DFT results

[r2SCAN+rVV10] HfSeS [#10]: energy of formation = -1.60 eV per atom
[r2SCAN meta-GGA] CaMg2F6 [Pbcn]: energy of formation = -3.97 eV per atom
[r2SCAN meta-GGA] defect chalcopyrite cadmium gallium sulfide: energy of formation = -0.85 eV per atom
[r2SCAN meta-GGA] SrThN₂ [#166]: energy of formation = -1.53 eV per atom
[r2SCAN meta-GGA] Hf₂CuCd [#129]: energy of formation = -0.14 eV per atom
[r2SCAN meta-GGA] Cs2GaF5 [P4/mmm]: energy of formation = -3.05 eV per atom
[r2SCAN+D4] AuOF [#14]: energy of formation = -0.62 eV per atom
[r2SCAN meta-GGA] La₂RhSi [#38]: energy of formation = -0.80 eV per atom
[r2SCAN meta-GGA] DyNi₂B₂ [#139]: energy of formation = -0.49 eV per atom
[r2SCAN+D4] AgBiSbTe₄ [#160]: energy of formation = -0.08 eV per atom
[DFT (PBE)] PaB₂ [#191]: energy of formation = -0.67 eV per atom
[DFT (PBEsol)] orthorhombic NiGe [Pnma]: energy of formation = -0.37 eV per atom